Simulation summary

A defect pair of a magnesium substitutional on aluminum and a sulfur substitutional on nitrogen in w-aluminium nitride (charge +1, spin 1/2, about Cs symmetry, nucleus: N with 4 Al at 1.87 to 1.90 Å, 2.92 Å from the atom with the most spin, mean of 2 alike) was studied in HSE06, where its principal component of A(¹⁴N) with the smallest absolute value equals -0.71 MHz, its ¹⁴N HFC principal value Aii (second largest in magnitude) equals -0.72 MHz, its principal ¹⁴N hyperfine coupling constant of largest magnitude equals 6.79 MHz and its core polarisation term of the ¹⁴N isotropic HFCC equals -2.37 MHz.